Calculations on O6PbSrTa2 (space group No. 123) with r2SCAN+SOC (remark: doubtful) yield a near-Fermi-level density of states (DOS, window half-width ≈ 0.2 eV) of 0.429 states/eV per atom. With DFT-PBEsol, we obtain for O7Pb3Sn2 (space group No. 139) (at 10 GPa) a calculated bandgap of 2.20 eV. With DFT (LDA), we obtain for an ultrathin sheet of BrNiS an electron work function of 5.52 eV. With DFT-PBE, we obtain for Si2TaZr (space group No. 166) a volume of 18.3 Å³ per atom. With DFT (LDA), we obtain for Mg2O6SiTi (space group No. 146) (+1.6% biaxial strain in the (10-10) plane) a CBM effective mass of 1.98 mₑ. With GFN1-xTB (tight binding), we obtain for CGe2Si7 (space group No. 160) (remark: without LO-TO splitting) a highest-frequency Γ mode without LO–TO splitting of 648 cm⁻¹. With GFN1-xTB (tight binding), we obtain for Ge3Si (space group No. 187) (+2% uniaxial strain along [1-100]) a volume of 23.9 Å³ per atom. Calculations on Co5NiTi4 (space group No. 123) with DFT-PBEsol yield a near-Fermi-level density of states (DOS, window half-width ≈ 0.2 eV) of 1.141 states/eV per atom, a spin polarization near E_F of -14.99 % and a largest local magnetic moment (spin contribution) of 0.407 μB. Calculations on Sr3Ti2SnO9 (space group P4/mmm) (+2.4% uniaxial strain along [100]) with rigid-ion Morse (force field) yield an E_strained − E_unstrained of 4.164 meV/atom and an applied uniaxial stress (σ > 0 for tension) of 4.309 GPa. Calculations on I6K3Lu (space group No. 225) with DFT-PBEsol (remark: doubtful) yield a hole effective mass (harmonic mean over directions) of 1.318 mₑ. With PET-OMat-S (machine-learned potential), we obtain for AlCoNi (space group No. 8) (-2% biaxial strain in the (001) plane) a volume of 11.3 Å³ per atom. Calculations on K2O6TaV (space group No. 123) (at 4 GPa) with vdW-DF-cx yield a volume of 11.7 Å³ per atom.